First-principles data

crystal; system; method; remark; result
bare (111)-oriented rhodium surface; I atom (bonded to 3 Rh of the surface) of reacted HI (split into I (on Rh) and H (on Rh)), coverage 1.01 per nm²; r²SCAN ΔSCF on r²SCAN+rVV10 geometries; "its lab check passed, but had no case like this; other products may be lower"; core-level I 3d5/2 binding energy (from the Fermi level, calibrated to one measured line) 619.72 eV
uncovered (111) face of CoSi2 with a terminal silicon–cobalt–silicon trilayer; "I atom (in I3Ti; bonded to Ti, and to Co of the surface) of reacted TiI4 (split into I3Ti (on Co and Si) and I (on Co and Si)), coverage 0.91 per nm²"; PBEsol ΔSCF on r²SCAN+rVV10 geometries; "its lab check passed, but had no case like this; other products may be lower"; core-level I 3d5/2 binding energy (from the Fermi level, calibrated to one measured line) 619.70 eV
bare (110)-oriented tungsten surface; "I atom (bonded to 3 W of the surface; one of 4 alike) of reacted SiI4 (split into Si (on W) and 4 × I (on W)), coverage 0.88 per nm²"; r²SCAN ΔSCF on r²SCAN+rVV10 geometries; "its lab check passed, but had no case like this; other products may be lower"; core-level I 3d5/2 binding energy (from the Fermi level, calibrated to one measured line) 620.10 eV
bare β-Ga2O3(010); I atom (bonded to 2 Ga of the surface) of reacted SiH2I2 (split into SiH2 (on O) and 2 × I (on Ga)), coverage 0.73 per nm²; r²SCAN ΔSCF on r²SCAN+rVV10 geometries; "its lab check passed, but had no case like this; the surface is metastable, as it has a lower form; other products may be lower"; core-level I 3d5/2 binding energy (from the vacuum level of the adsorbate-free surface, calibrated to one measured line) 626.16 eV
pristine NiSi(010) in the Pnma setting with b as the smallest lattice parameter; I atom (bonded to Si of the surface) of reacted HfI4 (split into HfI2 (on Ni and Si), I (on Ni) and I (on Si)), coverage 0.89 per nm²; RPBE ΔSCF on r²SCAN+rVV10 geometries; "its lab check passed, but had no case like this; the thin slab distorts; the surface is metastable, as it has a lower form; other products may be lower"; core-level I 3d5/2 binding energy (from the Fermi level, calibrated to one measured line) 619.28 eV
hydroxylated wurtzite ZnO(0001), with 5.6 bridging OH per nm²; "I atom (in I3Sn; bonded to Sn) of the adsorbed product of the step O-H* + SnI4 → O-SnI3* + HI, coverage 0.92 per nm²"; r²SCAN ΔSCF on r²SCAN+rVV10 geometries; "its lab check passed, but had no case like this; the slab has an unscreened polarization field; the slab's own field lowers the top's lines by roughly 0.2 eV against the substrate's; the product may have lower forms; less sure, as electrons probably drifted into a level that the hole pulls down"; core-level I 3d5/2 binding energy (from the vacuum level of the adsorbate-free surface, calibrated to one measured line) 623.35 eV
surface-hydroxylated anatase TiO2(001) (4.7 OH_t/nm²); "I atom (in HI2OTi; bonded to Ti; accepting an H bond from O; one of 2 alike) of the adsorbed product of the step O-TiI3* + H2O → O-TiI2(OH)* + HI (earlier: TiI4 binds at O-H and loses I as HI), coverage 0.78 per nm²"; PBEsol ΔSCF on r²SCAN+rVV10 geometries; "its lab check passed, but had no case like this; the real surface's full reconstruction is left out; the product may have lower forms"; core-level I 3d5/2 binding energy (from the vacuum level of the adsorbate-free surface, calibrated to one measured line) 624.60 eV